monoclinic HfO2 (space group P21/c), S on O's site next to Sr on Hf's site, charge +1, spin 1/2, on the O site with 3 Hf at a mean 2.08 Å, about C1 symmetry, nucleus: Sr with 6 O at 2.25 to 2.51 Å and 1 S at 2.74 Å, part of the defect, 2.74 Å from the atom with the most spin by r2SCAN on HSE06 geometries (remark: this charge is never the stable one; the isotropic part lacks core polarization) → isotropic hyperfine interaction constant A_iso for ⁸⁷Sr -3.69 MHz, b(⁸⁷Sr) (hyperfine convention A∥ = a + 2b) -2.12 MHz
α-quartz SiO2 (space group P3221), Ir on Si's site, charge -1, spin 1, about C2 symmetry by r2SCAN on HSE06 geometries → total spin population on the Ir atoms 1.38 electrons, total spin population on the O atoms 0.60 electrons, total spin population on the Si atoms 0.01 electrons